{"compound": "gas-phase ion-pair formation e⁻ + CoMe(CO)3 → Co(CO)3⁺ + CH3⁻ + e⁻", "method": "CCSD(T)//ωB97X-D3(BJ)", "remark": "not checked against measurements; some of this molecule's thresholds have a large triples correction; a ground state's spin is unsure", "thermochemical onset at 0 K [eV]": 9.39}